DFT results

SrZrO3/La0.5Bi0.5In0.25Y0.75O3 interface, (001) orientation, at the in-plane lattice constant of SrZrO3; a dielectric-dependent hybrid with spin–orbit coupling (remark: this method failed a lab check: barrier for electrons); electron barrier from SrZrO3 into La0.5Bi0.5In0.25Y0.75O3 -0.769 eV
Ag(111) on La2SiO5(100) (X1 oxyorthosilicate structure); r²SCAN+rVV10 with HSE06 band edges; Schottky barrier Φn 3.04 eV
V2AlC on O-terminated diamond(111); r²SCAN with HSE06 band edges (remark: this method failed its lab check); Schottky barrier Φn 3.13 eV; Schottky barrier Φp 2.17 eV
P-4m2 AlInAs2(100) [zincblende (110)] on Pnnm InS(010); r²SCAN+rVV10; work of separation per unit area 1.22 J m-2; shortest interatomic distance across the interface 2.24 Å; interfacial dipole energy -1.06 eV
cubic FeCo(110)/orthorhombic MoP2(111); r²SCAN+rVV10; work of separation per unit area 3.36 J m-2; shortest interatomic distance across the interface 2.22 Å; CPD 0.11 eV
monolayer MoSSe stacked on monolayer ZrSeS; r²SCAN+rVV10 with HSE06 band edges (remark: this method failed a lab check: barrier for holes); hole barrier from ZrSeS into MoSSe -0.623 eV
Fm-3m YB12(100) on P4/nmm WO3(001); r²SCAN+rVV10 (remark: this method failed a lab check: work of separation); work of separation per unit area 1.66 J m-2
P-62m Pd2Si(10-10) on P2/c GdTaO4(11-1); r²SCAN+rVV10; shortest interatomic distance across the interface 1.71 Å; interfacial dipole energy 0.74 eV
C15 PrMg2(100)/cubic PbS(100); r²SCAN+rVV10; shortest interatomic distance across the interface 2.44 Å
cubic Laves phase YNi2(110)/hexagonal LiPd(10-10); r²SCAN+rVV10; work of separation per unit area 3.46 J m-2; shortest interatomic distance across the interface 2.41 Å; CPD -0.44 eV
IrW on amorphous HfO2; DFT (r2SCAN) (remark: a learned potential made the glass; this method failed a lab check: effective work function on HfO₂); WF_eff 4.249 eV
crystalline Ta3Be on top of a-HfO2, interfacial oxygen 4.5 nm⁻²; DFT (r2SCAN) (remark: a learned potential made the glass); work function of the separated electrode 4.521 eV; rigid work of separation 3.620 J m-2